First-principles data

At the rev-vdW-DF2 level, Bi3 cluster adsorbed on monolayer MoS2 (no reaction with the surface) (remark: the same calculation in r2SCAN+rVV10 missed its lab check) shows an energy of the heaped or upright form less the flat-lying form of 1.11 eV.

According to rev-vdW-DF2, Al_5 on fully CH3-terminated Si(111) (one CH3 on each top Si atom) (no reaction with the surface) (remark: the same calculation in r2SCAN+rVV10 missed its lab check; may include a change of the surface itself) has an energy of the heaped or upright form less the flat-lying form of -0.03 eV.

At the DFT (PBEsol) level, a 2-atom Cu cluster on TiN(111), with a full layer of NH in the places of the next N (unreacted with the surface) (remark: the same calculation in r2SCAN+rVV10 missed its lab check; an idealized termination) shows an energy of the heaped or upright form less the flat-lying form of 0.44 eV.

According to DFT (PBEsol), a supported Sb cluster of 5 atoms on α-SiO2(101) (cristobalite) with 4.9 single SiOH/nm² (no reaction with the surface) (remark: the same calculation in r2SCAN+rVV10 missed its lab check; the flat form isn't level) has an energy of the heaped or upright form less the flat-lying form of -1.03 eV.